{"formula": "Ta at the Σ13 symmetric tilt grain boundary of fcc Cu with boundary plane (510) and tilt axis [001]", "case": "Cu substitutional site, 2.2 Å off the boundary plane, 1 solute/0.98 nm²", "xc": "r2SCAN", "remark": "this method missed its lab check", "segregation energy ΔE_seg from a bulk Cu substitutional site (negative if bound) [eV]": -0.31}
{"formula": "Zr at the coincidence interface of Cu(001) with TiN(001)", "case": "substituting for Cu 1.3 Å from the interface plane, one solute atom per 0.83 nm², matched at 13:9 surface cells, rotated by 33.7°, TiN strained by 1.5% and 1.5%", "xc": "r2SCAN", "remark": "not checked against measurements; an idealized interface, with no sites tried inside the TiN", "segregation energy ΔE_seg from a bulk Cu substitutional site (negative if bound) [eV]": -1.30}
{"formula": "Zn at the Cu(111)/Ta-terminated rock-salt TaN(111) coincidence interface", "case": "0.72 nm² of interface per solute atom, surface cell ratio 13:9, relative rotation 13.9°, residual TaN strain -2.3% / -2.3%", "xc": "r2SCAN", "remark": "not checked against measurements; an idealized interface, with no sites tried inside the TaN; the partner has distorted", "min E_seg vs. substitutional solute in bulk Cu (E_seg < 0: segregation favored) [eV]": -0.07}